Calculated properties

Formula  Space group  System  Method  Remark  Highest Γ-point phonon frequency [cm-1]
orthorhombic TiNiB4  Cmmm  -  PBEsol  without LO-TO splitting  1074
cubic LiLuNiSn  F-43m  -  HSE06  without LO-TO splitting  381
orthorhombic Sr2AgSi  Amm2  -  PBEsol  without LO-TO splitting  267
Ba4PtP  P2/m  -1% biaxial strain in the (010) plane  MACE-MPA-0 (machine-learned potential)  without LO-TO splitting  185
Cs2HgSe  Fm-3m  -  PBEsol  without LO-TO splitting  80
rhombohedral Mg2NiCu3  R-3m  -  EAM (force field)  without LO-TO splitting  290
Cd2SeTe  Pmn21  -  r2SCAN  without LO-TO splitting  180
monoclinic ordered In0.5Ga1.5Se2Te  Cm  -  PBEsol  without LO-TO splitting  272